DFT results

HfTiSn$_{2}$S$_{8}$ (space group C2/m, #12) / HSE06 / computed maximum gap around the Fermi energy: 0.893 eV / computed energy gap between occupied and unoccupied states: 0.893 eV
CaZnF4 (space group I41/a), (001) surface, 5.6 Å film / PBE / mean nearest-neighbor separation: 1.998 Å / slab thickness d between the centres of the outermost atoms: 4.653 Å / smallest interatomic separation: 1.920 Å